1. RuBr₂⁻ formation by electron attachment to gas-phase RuClBr₂ with loss of a neutral chlorine atom: PBE0-D3(BJ)//ωB97X-D3(BJ) (remark: not checked against measurements) thermochemical threshold energy at 0 K -0.06 eV
2. rearranged form of amorphous Si3N4 with NH2 and NH, after replacing 0.9 NH2 per nm² by Br, reaction NH2(surface) + 1/2 Br2(g) → Br(surface) + 1/2 N2(g) + H2(g), 1.16 nm² cell: rev-vdW-DF2//r²SCAN+rVV10 (remark: not checked against measurements; its edge-sharing tetrahedra may be unusually reactive; one patch of a glass that a learned potential made) mean reaction energy (from zero up to this coverage) -0.09 eV